Simulation summary

As$_{7}$Tc$_{3}$ (#229) was studied in r2SCAN+rVV10, where its total magnetic moment per atom equals 0.00 Bohr magnetons per atom.

Within DFT (r2SCAN), C$_{8}$CsTe (#2) is found to have a ρ of 2.94 g cm⁻³, an energy relative to the most stable decomposition products of 41 meV per atom, an E$_{coh}$ per atom of 6.56 eV/atom and a Fermi-level density of states of 0.16 per eV per atom.